## Si2CGe in R3m
DFT-PBEsol results
average volume per atom: 14.9 A^3/atom

## (0001) WSiGe surface in P3$_2$12, slab thickness = 8.9 Å
DFT-r2SCAN results
surface energy γ: 1.62 J/m^2

## (11$\bar{2}$0) InGaAsSb surface in P3m1, slab thickness = 6.4 Å
PET-OMat-S (machine-learned potential) results
surface energy γ: 0.29 J/m^2

## Hg2SeTe in Pmc21, (110) surface, 7.8 Å film
HSEsol results
valence band maximum below the vacuum level: 5.59 eV